Computed values

r²SCAN+rVV10 predicts that a C atom (in C11H24N3Zr; bonded to 3 H and N; C-N 1.47 Å; one of 4 alike) of reacted ZrCp(NMe2)3 (turned into C11H24N3Zr (with H from the slab, on O)) on SiO₂ (amorphous, 4.1 surface OH per nm²) (surface coverage 0.69 nm⁻²) (remark: one small patch, and a learned potential made the glass; the surface is metastable, as it has a lower form; other products may be lower) has a C-H bond length (min) of 1.09 Å, a d_max(C–H) of 1.10 Å and a height along the surface normal, measured from the adsorbate-free slab's topmost heavy atom of -0.8 Å.